First-principles data

monoclinic Au<sub>2</sub>Ca<sub>2</sub>Cu<sub>3</sub> (No. 12), +2.4% uniaxial strain along [001], other dimensions held | SevenNet-0 (machine-learned potential) | strain energy 3.187 meV atom⁻¹ | uniaxial normal stress (compression negative) 2.176 GPa
Rb2PdH6 (Fm-3m), +0.5% biaxial strain in the (001) plane | LDA+SOC | strain energy 0.070 meV atom⁻¹ | average in-plane normal stress (+ tensile, − compressive) 0.141 GPa